Simulation summary

At the r²SCAN level, rhombohedral MgSc₂Zr (space group R3m) shows a Bader partial charge averaged over Sc sites of 0.75 e, a Bader partial charge averaged over Mg sites of -0.40 e and a Bader partial charge averaged over Zr sites of -1.10 e.
According to r²SCAN, RhPTe (space group P21/c) has an effective mass of holes at an angle of 11° to [101̄] of 0.20 m0, an effective mass of holes at an angle of 11° to [101] of 0.33 m0 and a hole effective mass along [010] of 0.90 m0.